{"formula": "C6H16In2N2Se5", "sg": "C2/c", "xc": "r2SCAN+rVV10", "In quadrupolar coupling constant CQ (absolute value) [MHz]": 77.8, "highest nuclear quadrupole resonance frequency of indium [MHz]": 12.7}